Computed values

## PtPbBiO6 in P312, +2.4% biaxial strain in the (0001) plane
vdW-DF3-opt2 results
volume: 14.3 Å³ per atom

## AgO2Sr in #12
r2SCAN+D4 results
highest zone-centre vibration of the computed cell: 518.6 cm⁻¹

## Au4GeBi2S in I4/mmm
r²SCAN results
remark: without LO-TO splitting
top optical phonon: 172 cm⁻¹

## PtSe in #160, +1% isotropic strain within the (0001) plane
r²SCAN results
density of states within about 0.2 eV of the Fermi level: 0.450 states/eV per atom
energy relative to the unstrained cell: 2.273 meV/atom
mean in-plane stress, positive in tension: 1.830 GPa